Simulation summary

[r2SCAN+rVV10] otherwise hydrogen-covered silicon (110) face, band of the umbrella of GeH3 bonded to Si (one mode per cell) at the reacting site before the step GeH3* → GeH* + H2(g) (at two bonded surface atoms (Si-GeH3 and Si-H)), cell covering 1.3 square nanometres (remark: not checked against measurements; this method's intensities are noisy on Si and Ge, and weak ones by twofold or more): infrared intensity (per cell, field normal to the surface) = 80 km/mol
[rev-vdW-DF2] hydroxylated (101) face of α-cristobalite SiO₂ with 4.9 OH nm⁻² present as single silanols, band of the O-H stretch of weakly hydrogen-bonded OH bonded to Si (the higher in wavenumber of 2 such; one mode per cell) at the reacting site after the step Hf-O-H* + HfCl4 → Hf-O-HfCl3* + HCl (earlier: HfCl4 binds at O-H and loses Cl as HCl, then H2O replaces the grafted group's Cl with OH, releasing HCl (three times)), cell covering 1.6 square nanometres (remark: not checked against measurements; the product may have lower forms): infrared intensity (per cell, field normal to the surface) = 170 km/mol